Simulation summary

According to r2SCAN+rVV10, a freestanding (100)-oriented ZrO2 thin film 6 cation layers thick, cut from the ferroelectric orthorhombic Pca2_1 phase (polar axis c, 1×2 cell, bare, doped with 1 Nb for Zr and 1 N for O per 51 Å² cell, dopants in the middle layers) (remark: not checked against measurements; the doped film is only metastable) has a closest Nb···N contact distance of 1.92 Å and an avg. bond-vector change (far from dopants) of 0.02 Å.